DFT results

[HISS] As vacancy near the Al2O3/In-terminated InAs(001) interface, d = 2.0 Å from interface 1 on the InAs side, upper InAs (001) face with cation termination contacting Al2O3, 4×In coordination (remark: one site in one model; one charge is only metastable; includes a wider rearrangement of the stack; the defect moves or rebonds away from this site; the same calculation in HSE06 missed its lab check): transition level above valence band of InAs (-1/-2) = 1.93 eV